We ran HSE06 (relaxed in HSE06) on vacant O site in low-density amorphous InGaZnO₄ (mass density 5.24 g/cm³) (168-atom supercell, sample 7, EF at the CBM, referenced to ½O₂) (remark: a learned potential made the glass; not checked against measurements; corrected for the glass's own relaxation; a lower path may be missing) and found that its formation energy of the most stable site plus percolation barrier for migration, charge +2 is 4.03 eV.